First-principles data

The reaction O-H* + HfCp(NMe2)3 → O-Hf(C5H5)(NMe2)2* + HNMe2 (HfCp(NMe2)3 = (cyclopentadienyl)tris(dimethylamido)hafnium) on methylated a-SiO2 (SiOCH model) with 2.8 Si-CH3 and 1.4 OH per nm² (cell footprint 1.45 nm²) was studied in ωB97M-V//r2SCAN+rVV10 (remark: r2SCAN+rVV10 missed its lab check on barriers; one patch of a glass that a learned potential made; the slab may have a lower form), where its activation barrier (from the adsorbed state) equals 0.19 eV and its transition-state energy (relative to the separated reactants) equals -0.85 eV.
Within RPBE//r2SCAN+rVV10, the etch step (*Si)2(*SiH)SiH + Cl2(g) → (*Si)(*SiH)SiHCl + *SiCl (Cl2 breaking the Si-Si back bond) on Si(100)-(2×1):H with one H on each dimer atom (simulation cell with a 1.18 nm² cross-section parallel to the surface) (remark: r2SCAN+rVV10 missed its lab check on barriers; a lower path may exist; other bonds change too; the saddle covers only part of the step) is found to have an activation barrier (from the adsorbed state) of 0.65 eV, a transition-state energy (relative to the separated reactants) of 0.75 eV, a reverse barrier of 1.96 eV and an overall barrier (largest rise from any state to a later one) of 0.75 eV.
The etch step (*N)2(*NH)Si(OH) + H2O(g) → (*N)2Si(OH)2···*NH2 (H2O adding across the Si-N back bond (to *NH), with a neighbouring group of the surface as the proton's relay) on OH/NH-terminated β-Si3N4(0001) (6.0 OH/nm², 6.0 NH/nm²) (computational cell spanning 1.50 nm² in the surface plane) was studied in rev-vdW-DF2//r2SCAN+rVV10 (remark: r2SCAN+rVV10 missed its lab check on barriers; the surface is metastable, as it has a lower form), where its activation barrier (from the adsorbed state) equals 1.71 eV, its transition-state energy (relative to the separated reactants) equals 1.13 eV and its reverse barrier equals 0.22 eV.
The etch step (*Ge)(*Si)SiCl2 + HCl(g) → (*Ge)SiCl3 + *SiH (HCl breaking the Si-Si back bond; once the site has reacted with 1 Cl2) on Si0.5Ge0.5(100)-(2×1) with one Cl per dimer atom (simulation cell with a 1.22 nm² cross-section parallel to the surface) was studied in rev-vdW-DF2//r2SCAN+rVV10 (remark: r2SCAN+rVV10 missed its lab check on barriers; includes the strain of a crowded layer; one random arrangement of the alloy), where its activation barrier (from the adsorbed state) equals 1.61 eV, its transition-state energy (relative to the separated reactants) equals 1.45 eV, its reverse barrier equals 2.34 eV and its overall barrier (largest rise from any state to a later one) equals 1.61 eV.